DFT results

crystal	system	functional	result
third transition state in the aqueous cleavage of the Zr-O bond of Zr(OH)3-OSi(OH)3 (a cluster model of a silicate of Zr) by H2O2 (keeping its O-O bond)	3 further explicit waters, etchant at 1 mol/L, a path on which the metal first binds the new group; at this point: Zr-O forms and 2 H transfers	ωB97M-V/SMD//B3LYP-D4	WBI of the Zr–O bond to the leaving group 0.37; partial charge on the central Zr from IAO population analysis 1.68 e; IAO atomic charge on the departing O atom -0.96 e; WBI(Zr–O, forming) 0.55
first intermediate in the aqueous cleavage of the Zr-O bond of Zr(OH)3-OZr(OH)3 (a cluster model of ZrO2) by HF2⁻ with NH4⁺	3 further explicit waters, etchant at 1 mol/L, its parts already together, a path on which the metal first binds the new group; at this point: with the bond whole and a new group other than water on the metal	ωB97M-V/SMD//B3LYP-D4	WBI of the Zr–O bond to the leaving group 0.87; partial charge on the central Zr from IAO population analysis 1.74 e; IAO atomic charge on the departing O atom -0.83 e; Zr-F WBO (newly formed bond) 0.56
third intermediate in the aqueous cleavage of the Zr-O bond of Zr(OH)3-OZr(OH)3 (a cluster model of ZrO2) by H2O2 (keeping its O-O bond)	3 further explicit waters, etchant at 1 mol/L, a path on which the metal first binds the new group; at this point: with the bond whole and a new group other than water on the metal	ωB97M-V/SMD//B3LYP-D4	WBI of the Zr–O bond to the leaving group 0.47; partial charge on the central Zr from IAO population analysis 1.73 e; IAO atomic charge on the departing O atom -0.83 e
second saddle point on the path by which HF and H3O⁺ together cleave the Zr–O bond of the ZrO2 model compound Zr(OH)2F-OZr(OH)3 in water	3 further explicit waters, etchant at 1 mol/L, its parts already together, a path on which the metal first binds the new group; at this point: 2 H transfers	ωB97M-V/SMD//B3LYP-D4	WBI of the Zr–O bond to the leaving group 0.91; partial charge on the central Zr from IAO population analysis 1.90 e; IAO atomic charge on the departing O atom -0.84 e
TS1 for Zr–O bond cleavage in Zr(OH)2F-OZr(OH)3 (ZrO2 cluster model) by aqueous HF2⁻	3 further explicit waters, etchant at 1 mol/L, a path on which the metal first binds the new group; at this point: Zr-F forms	ωB97M-V/SMD//B3LYP-D4	WBI of the Zr–O bond to the leaving group 0.54; partial charge on the central Zr from IAO population analysis 1.83 e; IAO atomic charge on the departing O atom -0.82 e; WBI(Zr–F, forming) 0.07
second transition state in the aqueous cleavage of the Zr-O bond of Zr(OH)3-OSi(OH)3 (a cluster model of a silicate of Zr) by HCl	3 further explicit waters, etchant at 1 mol/L, its parts already together, a path on which the metal first binds the new group; at this point: H transfer	ωB97M-V/SMD//B3LYP-D4	WBI of the Zr–O bond to the leaving group 0.38; partial charge on the central Zr from IAO population analysis 1.64 e; IAO atomic charge on the departing O atom -0.94 e
fifth transition state in the aqueous cleavage of the Zr-O bond of ZrF3-OZr(OH)3 (a cluster model of ZrO2) by H2O2 (keeping its O-O bond)	3 further explicit waters, etchant at 1 mol/L, a path on which the metal first binds the new group; at this point: Zr-O breaks	ωB97M-V/SMD//B3LYP-D4	WBI of the Zr–O bond to the leaving group 0.04; partial charge on the central Zr from IAO population analysis 1.94 e; IAO atomic charge on the departing O atom -0.71 e
second intermediate in the aqueous cleavage of the Zr-O bond of Zr(OH)3-OSi(OH)3 (a cluster model of a silicate of Zr) by HF with H3O⁺	3 further explicit waters, etchant at 1 mol/L, its parts already together, a path on which the metal first binds the new group; at this point: with the bond whole and a new group other than water on the metal	ωB97M-V/SMD//B3LYP-D4	WBI of the Zr–O bond to the leaving group 0.30; partial charge on the central Zr from IAO population analysis 1.79 e; IAO atomic charge on the departing O atom -0.86 e; Zr-F WBO (newly formed bond) 0.70
transition state in the aqueous cleavage of the Zr-O bond of Zr(OH)2F-OZr(OH)3 (a cluster model of ZrO2) by OH⁻	3 further explicit waters, etchant at 1 mol/L, hydrolysis; at this point: Zr-O breaks	ωB97M-V/SMD//B3LYP-D4	WBI of the Zr–O bond to the leaving group 0.07; partial charge on the central Zr from IAO population analysis 1.77 e; IAO atomic charge on the departing O atom -0.87 e
second transition state in the aqueous cleavage of the Zr-O bond of Zr(OH)3-OSi(OH)3 (a cluster model of a silicate of Zr) by HF with H3O⁺	3 further explicit waters, etchant at 1 mol/L, its parts already together, a path on which the metal first binds the new group; at this point: 2 H transfers	ωB97M-V/SMD//B3LYP-D4	WBI of the Zr–O bond to the leaving group 0.40; partial charge on the central Zr from IAO population analysis 1.81 e; IAO atomic charge on the departing O atom -0.94 e
the third transition state in the aqueous cleavage of the Zr-O bond of Zr(OH)3-OSi(OH)3 (a cluster model of a silicate of Zr) by HF	3 further explicit waters, etchant at 1 mol/L, a path on which the metal first binds the new group; at this point: Zr-O breaks	ωB97M-V/SMD//B3LYP-D4	WBI of the Zr–O bond to the leaving group 0.06; partial charge on the central Zr from IAO population analysis 1.84 e; IAO atomic charge on the departing O atom -0.89 e
transition state 3 in the aqueous-phase Zr–O scission of the ZrO2 model cluster ZrF3-OZr(OH)3 by H3PO4	3 further explicit waters, etchant at 1 mol/L, a path on which the metal first binds the new group; at this point: Zr-O forms	ωB97M-V/SMD//B3LYP-D4	WBI of the Zr–O bond to the leaving group 0.51; partial charge on the central Zr from IAO population analysis 1.95 e; IAO atomic charge on the departing O atom -0.81 e; WBI(Zr–O, forming) 0.04
TS2 for cleavage of the Zr–O bond of the ZrO2 model cluster Zr(OH)3-OZr(OH)3 by H3PO4 in water	3 further explicit waters, etchant at 1 mol/L, a path on which the metal first binds the new group; at this point: Zr-O forms	ωB97M-V/SMD//B3LYP-D4	WBI of the Zr–O bond to the leaving group 0.84; partial charge on the central Zr from IAO population analysis 1.75 e; IAO atomic charge on the departing O atom -0.81 e; WBI(Zr–O, forming) 0.12
Zr(OH)3–OZr(OH)3 in an aqueous environment	dash indicates the target bond, before onset of attack	ωB97M-V/SMD//B3LYP-D4	WBI of the Zr–O bond to the leaving group 0.93; partial charge on the central Zr from IAO population analysis 1.84 e; IAO atomic charge on the departing O atom -0.84 e; HOMO energy -10.892 eV; E_LUMO (possibly a diffuse state) 0.507 eV
the first transition state in the aqueous cleavage of the Zr-O bond of Zr(OH)3-OSi(OH)3 (a cluster model of a silicate of Zr) by H3PO4	3 further explicit waters, etchant at 1 mol/L, a path on which the metal first binds the new group; at this point: Zr-O forms	ωB97M-V/SMD//B3LYP-D4	WBI of the Zr–O bond to the leaving group 0.89; partial charge on the central Zr from IAO population analysis 1.83 e; IAO atomic charge on the departing O atom -0.91 e; WBI(Zr–O, forming) 0.06
third intermediate in the aqueous cleavage of the Zr-O bond of Zr(OH)2F-OZr(OH)3 (a cluster model of ZrO2) by HF with H3O⁺	3 further explicit waters, etchant at 1 mol/L, its parts already together, a path on which the metal first binds the new group; at this point: with the bond whole and a new group other than water on the metal	ωB97M-V/SMD//B3LYP-D4	WBI of the Zr–O bond to the leaving group 0.20; partial charge on the central Zr from IAO population analysis 1.81 e; IAO atomic charge on the departing O atom -0.68 e
the first intermediate in the aqueous cleavage of the Zr-O bond of Zr(OH)3-OSi(OH)3 (a cluster model of a silicate of Zr) by H2O2 (keeping its O-O bond)	3 further explicit waters, etchant at 1 mol/L, a path on which the metal first binds the new group; at this point: with the bond whole and a new group other than water on the metal	ωB97M-V/SMD//B3LYP-D4	WBI of the Zr–O bond to the leaving group 0.70; partial charge on the central Zr from IAO population analysis 1.74 e; IAO atomic charge on the departing O atom -0.98 e
second transition state in the aqueous cleavage of the Zr-O bond of Zr(OH)3-OSi(OH)3 (a cluster model of a silicate of Zr) by H3PO4	3 further explicit waters, etchant at 1 mol/L, a path on which the metal first binds the new group; at this point: 2 H transfers	ωB97M-V/SMD//B3LYP-D4	WBI of the Zr–O bond to the leaving group 0.38; partial charge on the central Zr from IAO population analysis 1.73 e; IAO atomic charge on the departing O atom -0.93 e
reaction intermediate for cleavage of the Zr–O bond in Zr(OH)3-OZr(OH)3 (ZrO2 cluster model) by HCl in aqueous solution	3 further explicit waters, etchant at 1 mol/L, its parts already together, a path on which the metal first binds the new group; at this point: with the bond whole and a new group other than water on the metal	ωB97M-V/SMD//B3LYP-D4	WBI of the Zr–O bond to the leaving group 0.47; partial charge on the central Zr from IAO population analysis 1.65 e; IAO atomic charge on the departing O atom -0.82 e; Zr-Cl WBO (newly formed bond) 0.56